Compound & Space group & Theory & Average volume per atom [Å³ per atom] \\
\hline
lanthanum calcium tin oxide La$_2$CaSnO$_6$ & R$\bar{3}$ & LDA & 13.9 \\